Crystal & Case & Theory & Remark & Initial-state Zn 1s binding-energy shift (relative to its element's mean in the defect-free film) [eV] & Initial-state Zn 1s binding-energy shift (relative to the same atom without the defect) [eV] \\
\hline
gallium zinc oxide (amorphous, 1 Ga per 2 Zn) & Zn atom (bonded to 4 O; 3.10 Å from the defect) at an O vacancy holding two H (charge 0; as two H on metals; the missing O was bonded to 1 Ga and 3 Zn; nearest metals Ga at 1.8 Å, Zn at 2.1 Å, Zn at 2.2 Å, Zn at 3.1 Å and Zn at 3.2 Å) & r2SCAN & not checked against measurements; a learned potential made the glass; includes a lasting rearrangement of the glass; with the core hole its sign may differ & 0.42 & 0.52 \\
amorphous In-Zn oxide (In:Zn = 1:5) & Zn atom (bonded to 4 O; 3.49 Å from the defect) at interstitial H (charge +1; as a hydroxyl; nearest metals Zn at 2.3 Å, Zn at 2.3 Å, Zn at 2.6 Å, Zn at 2.6 Å and Zn at 2.7 Å) & r2SCAN & not checked against measurements; a learned potential made the glass; without the cell's charged background, about 0.2 eV higher per unit of positive charge; with the core hole its sign may differ & 0.19 & -0.15 \\